## amorphous SiO2 with 4.1 OH per nm², reaction O-H* + Ru(PhEt)(Et-chd) → O-Ru(PhEt)(Et-chd·H)* (Ru(PhEt)(Et-chd) = (1-ethyl-1,4-cyclohexadiene)(ethylbenzene)ruthenium) at a full inhibitor layer of acetic acid (bound by AcOH + OH* → C2H3O2* + H2O; 3.4 per nm²), less one molecule per cell,, 1.45 nm² cell
r²SCAN+rVV10 results
remark: a spectator ligand has slipped on or left its metal; an unconfirmed saddle; one patch of a glass that a learned potential made; the slab has a lower form
transition-state Bader charge of the reacting O atom: -1.55 e
transition-state Bader charge of the reacting H atom: 0.28 e
transition-state Bader charge of the reacting Ru atom: 0.85 e
transition-state Bader charge of the reacting C atom: -0.18 e